DFT results

Task: estimate the DFT-LDA result for the (11-20) surface of La2NiSi3 (P-6m2) (4.0 Å film).
Answer: electronic density of states near the Fermi level (within about 0.2 eV) 0.804 states/eV per atom

Q: What does DFT-LDA give for a two-dimensional (2D) nanosheet of monoclinic ordered Mg$_{0.5}$Cd$_{0.5}$Cl$_2$ (No. 12) (1-layer)?
A: The calculated direct gap E$_g$,dir is 3.954 eV.

Q: What does DFT (PBE) give for Ga4Al3Zn (Cm)?
A: The V/N is 19.6 Å^3/atom.

Q: What does PBE+D3(BJ) give for the (100) surface of Sn3Si2CGe4 (Imm2) (4.0 Å film)?
A: The CBM depth below vacuum is 4.08 eV.

Q: What does DFT (PBEsol) give for the (11$\bar{2}$0) face of trigonal In$_3$As$_2$Sb (No. 156) (8.8 Å thin film)?
A: The VBM depth below vacuum is 4.79 eV.

Q: What does DFT (PBEsol) give for trigonal Na$_3$Cl$_2$I (No. 164)?
A: The calculated direct gap E$_g$,dir is 2.843 eV.

Q: What does Buckingham (force field) give for the (100) face of titanium dioxide-B (11.6 Å thin film) (remark: doubtful: a label or description may not fit the structure that was computed)?
A: The E$_{surf}$ is 1.78 J m⁻².
In experiments on TiO2 (rutile, P42/mnm), the mean surface energy is 2.2 J/m² (calorimetry).

Q: What does PET-OMat-S (machine-learned potential) give for monoclinic intermetallic Pt$_3$Pd$_2$ (No. 12)?
A: The V/N is 15.4 Å^3/atom.